Crystal  Symmetry  Theory  Result
BeAlAsTe  R3m, rhombohedral  r2SCAN  energy above the lowest-energy combination of other phases 17 meV per atom
cubic yttrium oxyfluoride  F-43m, cubic  r2SCAN  energy above the lowest-energy combination of other phases 47 meV per atom
Zr3B3N  R-3m, rhombohedral  r2SCAN  energy above the lowest-energy combination of other phases 34 meV per atom; total density of states (TDOS) at EF 0.28 per eV per atom
CaTiTa3V2Co2Ru4Sb7  R3m, rhombohedral  r2SCAN  energy above the lowest-energy combination of other phases 32 meV per atom
Zn4In15GaO4N16  P1  r²SCAN+rVV10  energy above the lowest-energy combination of other phases 31 meV per atom
Cs3TaTe2S2  Pnma, orthorhombic  r²SCAN+rVV10  energy above the lowest-energy combination of other phases -4 meV per atom
KCa3GaAl2Ge3O14  Cm  r²SCAN+rVV10  energy above the lowest-energy combination of other phases 61 meV per atom; E_coh per atom 5.58 eV atom⁻¹
CdZn2Ge3As2P4  Fdd2, orthorhombic  r2SCAN  energy above the lowest-energy combination of other phases 25 meV per atom
Ti4Ta4C5N3  R-3m, rhombohedral  r2SCAN  energy above the lowest-energy combination of other phases 30 meV per atom; total density of states (TDOS) at EF 0.33 per eV per atom
Mn3TaO8  P1, triclinic  HSE06  energy above the lowest-energy combination of other phases 46 meV per atom
Ru5Os4Ga3Al3Si9  P-1, triclinic  r2SCAN  energy above the lowest-energy combination of other phases 11 meV per atom
LiCuFeSnS4  I-4, tetragonal  r2SCAN  energy above the lowest-energy combination of other phases 27 meV per atom
trifluorosulfonium tetrafluoroborate ((SF3)(BF4))  Pnma, orthorhombic  HSE06+D3  energy above the lowest-energy combination of other phases -19 meV per atom
Ti2N2ICl  Pmma, orthorhombic  r²SCAN+rVV10  energy above the lowest-energy combination of other phases 54 meV per atom